DFT results

Crystal; Symmetry; Case; Theory; Result
Sn3Pb5La2(010) surface; Cmmm; -; r²SCAN; E_vac − E_F 4.0 eV
Sn2PdCoTe2(001) surface; P2_1/c; sites: 1; RPA, on RPBE's structures; RPA adsorption energy of F -0.05 eV
MgK6O4; P6_3mc; -; r²SCAN; "crystallographic density D_x 2.64 g/cm^3; signed distance to the hull of all other phases (positive above) -16 meV per atom; E_coh 3.16 eV per atom"
Au4Ir15Ni8; C2/m; -; r²SCAN; formation energy from the elements 0.1 eV per atom